Computed values

The reaction MoO2Br2 → MoO2Br2* (in which the surface's Si-N bond parts) at a full inhibitor layer of acetic acid (bound by AcOH + NH2* → C2H3O2* + NH3; 4.3 per nm²) on amorphous Si3N4 with 4.3×10¹⁴ cm⁻² NH2 and 4.3×10¹⁴ cm⁻² NH (1.16 nm² supercell, gas pressure 10 Pa) was studied in transition-state theory on HSE06-D3(BJ)//r²SCAN+rVV10 (remark: not checked against measurements; its edge-sharing tetrahedra may be unusually reactive; one patch of a glass that a learned potential made; the slab has a lower form; with estimated vibrations), where its Arrhenius activation energy of the reaction from the adsorbed state at 400 °C equals 1.08 eV, its log10 of the rate constant from the adsorbed state in s⁻¹ at 400 °C equals 4.4, its log10 kr (reverse reaction, kr in s⁻¹) at 400 °C equals 4.2 and its log10 of the gross forward rate per site in s⁻¹ at 400 °C, not corrected for the reverse reaction equals -0.6.